We ran HSE06 on the complex formed by substitutional Sr on the Zr site and substitutional Ge on the Zr site in baddeleyite (ZrO2) (charge -1, spin 1/2, about C1 symmetry, nucleus: Zr with 7 O at 2.07 to 2.21 Å, 2.16 Å from the atom with the most spin) (remark: this charge is never the stable one; the isotropic part is numerically unsure by about 3 MHz; the isotropic part lacks core polarization) and found that its principal ⁹¹Zr hyperfine value (smallest in size) is 5.57 MHz, its principal ⁹¹Zr hyperfine value (middle in size) is 5.93 MHz and its principal ⁹¹Zr hyperfine value (largest in size) is 6.67 MHz.

We ran HSE06 on Sr on Hf's site next to W on Hf's site in HfZrO4 (space group Pc) (polar orthorhombic phase, Hf and Zr in alternate (001) planes, charge +1, spin 1/2, about C1 symmetry, nucleus: Zr with 7 O at 2.02 to 2.33 Å, 2.1 Å from the atom with the most spin) (remark: this charge is never the stable one; the isotropic part is numerically unsure by about 3 MHz; the isotropic part lacks core polarization) and found that its principal ⁹¹Zr hyperfine value (smallest in size) is 13.6 MHz, its principal ⁹¹Zr hyperfine value (middle in size) is 14.9 MHz and its principal ⁹¹Zr hyperfine value (largest in size) is 16.9 MHz.